Computed values

gaseous IrClBr3 (name: tribromochloroiridium) was studied in r2SCAN-D4//ωB97X-D3(BJ) (remark: not checked against measurements; a ground state's spin is unsure), where its ionization energy without geometry relaxation equals 8.76 eV, its IE_ad equals 8.53 eV, its electron affinity (vertical) equals 3.18 eV and its adiabatic EA equals 4.21 eV.